First-principles data

When triclinic Hf3Ta2NbC6 (P-1) is calculated with PBEsol+DMFT, the highest long-lived on-site d-electron moment in the paramagnetic (PM) phase is 0.062 μB and the max. instantaneous d moment is 1.651 μB.

When tetragonal Pd2NiAu (P4/mmm) is calculated with GAM, the net magnetic moment μ is 0.33 μB/atom.

When W7Cr6 (R-3m) is calculated with MACE-MPA-0 (machine-learned potential), the compression modulus is 266 GPa.

When a neutral Hf vacancy defect (6-fold site) in orthorhombic Hf3Co3Ga (Cmcm) (relative to the pure elements, supercell of 42 atoms) is calculated with r²SCAN, the energy of formation is 3.54 eV.

When P replacing S (next to 3 Ca and 3 Sb) in rhombohedral Ca3Sb2S4Te2 (R-3m) (1 out of 16) is calculated with LDA (remark: doubtful: it includes the strain energy of another functional's geometry), the ΔE_sub is 2.09 eV.

We ran r2SCAN+D3(BJ)-ATM on monoclinic Cs4RhO4 (C2/m) and found that its highest spin moment of any atom is 1.464 μB.

We ran GGA-PBEsol on tetragonal NaCd2InS4 (I-42m) and found that its θD from elastic constants is 207.0 K.

When a (100) slab of orthorhombic TiTa (Cmmm) (9.3 Å thick) is calculated with HISS, the E_vac − EF is 4.92 eV.

When cubic Ti2CrCo (Fm-3m) is calculated with GGA-PBEsol (remark: without LO-TO splitting), the highest phonon wavenumber at q = 0 (without LO–TO splitting) is 285 cm-1.

We ran r2SCAN+D3(BJ) on trigonal HfPt4Se9Te (P3m1) and found that its unit cell dimension a is 3.746 angstrom and its unit-cell parameter c is 27.55 angstrom.

We ran r²SCAN on a neutral Te vacancy (site 7 of 10) in MgCdZn8Te10 (P1) (40-atom cell) and found that its theoretical largest energy gap near the Fermi level is 1.627 eV and its theoretical ε(lowest unoccupied) − ε(highest occupied) is 1.627 eV.

We ran r2SCAN-L on neutral antisite Mo on the Ti sublattice (site 1 of 2) in orthorhombic ordered TiW0.5Mo0.5S4 (Pmm2) (relative to the pure elements, supercell of 24 atoms) (remark: doubtful: it includes the strain energy of another functional's geometry) and found that its energy of formation is 0.75 eV.